First-principles data

PBE+D3 gives a free-standing 2D crystal of ordered InTe0.5Se0.5 (R3m, No. 160) (3 ML) a theoretical band gap Eg of 0.43 eV.